Computed values

When AlC2V5 in Immm, no. 71 is calculated with r²SCAN, the incompressibility is 224 GPa. When Fe8MnO16Zn3 in P-4m2, no. 115 is calculated with r2SCAN+U, the incompressibility is 181 GPa. We ran r2SCAN+U on scheelite-type O4SrW and found that its incompressibility is 74 GPa. When it is measured, the bulk modulus is 64 GPa. We ran r2SCAN+rVV10 on In2O6SnZn in R3, no. 146 and found that its incompressibility is 172 GPa. We ran r²SCAN on Co4Ga3Ta in I4/mmm, no. 139 and found that its incompressibility is 199 GPa. When FeLa6Sn2 in P-62m, no. 189 is calculated with r²SCAN, the incompressibility is 45 GPa. We ran GGA-PBEsol on beta-AsRh2 and found that its incompressibility is 217 GPa. We ran r2SCAN+rVV10 on Tl4Pb4Sn in I4/mmm and found that its incompressibility is 40 GPa. When Pb3(BO3)2 in C2/m is calculated with r2SCAN+rVV10, the incompressibility is 46 GPa. When C14 TiZn2 in P63/mmc is calculated with r²SCAN, the incompressibility is 118 GPa. We ran r²SCAN on Y2Ni2Hg in Cmmm and found that its incompressibility is 87 GPa. We ran r²SCAN on Ti5In2Sn in I4/mmm and found that its incompressibility is 106 GPa. When AsSbTe3 in C2/m, no. 12 is calculated with r2SCAN+rVV10, the incompressibility is 25 GPa. We ran r2SCAN+rVV10 on monoclinic As2Co and found that its incompressibility is 147 GPa. We ran r2SCAN+rVV10 on Sb4Sc5Te in C2/m, no. 12 and found that its incompressibility is 72 GPa. When Cu2MgS4Si in Pmn21, no. 31 is calculated with r2SCAN+rVV10, the incompressibility is 83 GPa.